First-principles data

When monoclinic Sr2Ge3O8 [No. 12] is calculated with r2SCAN meta-GGA, the ΔE(VB1–VB2) is 0.18 eV.

When CaSc3Zn4 [P4/mmm] is calculated with r2SCAN meta-GGA, the volume-normalized absorption cross section of a small nanosphere in water (400–700 nm) is 19 μm²/μm³ and the volume-normalized absorption cross section of a small nanosphere in water (700–1350 nm) is 8.8 μm²/μm³.

We ran r2SCAN meta-GGA on rhombohedral Eu2Mn5Al12 [No. 166] and found that its V/N is 16.9 Å3/atom.

When Yb3AuO6 [P-1] is calculated with r2SCAN shifted to the HSE06 gap, the refractive index for 589 nm light polarised at an angle of 35° to the a-axis is 1.98, the principal index of refraction at λ = 589 nm with vibration direction 24° from c is 2.17 and the refractive index at 589 nm in a direction 14° from the b axis is 2.25.

We ran r2SCAN+rVV10 on rhombohedral MgSn3Se4 [No. 166] and found that its electric field gradient V_zz at Mg is 0.33 ×10²¹ V/m², its Mg quadrupolar asymmetry parameter η_Q is 0.00, its magnitude of C_Q(Mg) is 1.60 MHz and its highest nuclear quadrupole resonance frequency of magnesium is 0.480 MHz.

We ran r2SCAN meta-GGA on hexagonal Ti6GeSi2 [No. 189] (remark: metallic, and in good metals electrons carry most of the heat) and found that its electronic thermal conductivity from the Wiedemann–Franz law at 300 K is 18 W/m·K, its B/G is 1.70, its speed of longitudinal sound waves is 7.32 km/s, its S-wave velocity V_S is 4.20 km/s, its average sound velocity is 4.67 km/s, its θ_D is 553 K and its κ_min is 1.4 W/m·K.

We ran r2SCAN+rVV10 on monoclinic La6SbP2S3 [No. 12] and found that its density of states at the Fermi energy is 0.37 per eV per atom.

When orthorhombic Ca3AgAu6Ge4 [No. 44] is calculated with r2SCAN meta-GGA, the reflectivity at 450 nm is 52 %, the reflectivity at 550 nm is 52 %, the reflectivity at 633 nm is 55 % and the reflectivity at 650 nm is 56 %.

We ran r2SCAN meta-GGA on monoclinic Y3Pt7Si4 [No. 12] and found that its interband ε_2 averaged over 800–2500 nm is 34.

When Au4Ge2Bi3 [P-1] is calculated with r2SCAN meta-GGA, the 5d-projected electron count per Au site in the occupied bands is 9.6, the mean energy of the filled gold 5d states measured from the Fermi level is -4.86 eV, the 4s-projected electron count per Ge site in the occupied bands is 1.7, the mean energy of the filled germanium 4s states measured from the Fermi level is -8.17 eV, the 4p-projected electron count per Ge site in the occupied bands is 2.7 and the mean energy of the filled germanium 4p states measured from the Fermi level is -3.81 eV.

We ran r2SCAN meta-GGA on Ca8Pd2Au3 [Cmmm] and found that its computed band-gap energy is 0.00 eV.

When La2Ni3AlSn4 [P-4m2] is calculated with r2SCAN meta-GGA, the unscreened free-carrier plasma energy ħω_p is 3.99 eV, the lowest principal unscreened plasma frequency is 2.50 eV, the lowest plasmon energy is 13.81 eV, the percentage of solar radiation absorbed by an opaque slab is 47 %, the T_vis of a 10 nm film is 28 % and the bandwidth of hyperbolic dispersion is 0.00 eV.